{"compound": "wurtzite AlN", "space_group": "P63mc", "system": "Ta on Al's site, charge 0, spin 1, about C3v symmetry, nucleus: Al with 4 N at 1.87 to 1.92 Å, 2.88 Å from the atom with the most spin, mean of 3 alike", "method": "r2SCAN on HSE06 geometries", "²⁷Al nuclear quadrupole coupling constant (NQCC) [MHz]": -3.38, "Voronoi atomic spin population ρ [electrons]": 0.034}
{"compound": "solution equilibrium [Rh(H2O)6]^3+ + C2H7NO <=> [Rh(C2H7NO)(H2O)4]^3+ + 2 H2O with water as the solvent", "system": "ligand, in any protonation state: ethanolamine", "method": "PBE0-D3(BJ)/SMD//B3LYP-D4 with 12 explicit outer waters", "remark": "the same calculation in ωB97M-V/SMD missed its lab check; the method's mean absolute error on like measurements is 3.3 log units", "log₁₀ K_bind (25 °C)": 15.1}
{"compound": "Hf0.5Zr0.5O2 (orthorhombic) between TiN(111) contacts", "system": "O atom (bonded to 2 Hf at 2.06 to 2.11 Å and 1 Zr at 2.07 Å; 2.4 Å from the defect's centre; 3.6 Å into the orthorhombic Hf0.5Zr0.5O2 from the electrode's outer plane that the polarization points away from) at F on O's site (1.4 Å outside the electrode's outer plane that the polarization points away from) in a stack", "method": "PBEsol ΔSCF on r2SCAN geometries", "remark": "atoms' shifts narrowly missed their lab check; one small model of the interface; atoms move off their sites; the stack's own moments are left out; the oxide's binding energies are probably too high", "O 1s core-electron binding energy (CEBE) from the Fermi level, with one-line calibration to experiment [eV]": 531.24}
{"compound": "the aqueous cleavage of the Ge-O bond of GeF3-OSi(OH)3 (a cluster model of a silicate of Ge) by H2O2 (keeping its O-O bond)", "system": "3 further explicit waters, etchant at 1 mol/L, associative path", "method": "ωB97M-V/C-PCM//B3LYP-D4", "remark": "this method missed its lab check", "ΔG(isolated reactants → Ge–O cleavage TS4) at 25 °C [kJ mol⁻¹]": 2.9, "free energy of the product complex with respect to the isolated reactants at 25 °C [kJ mol⁻¹]": 5.4}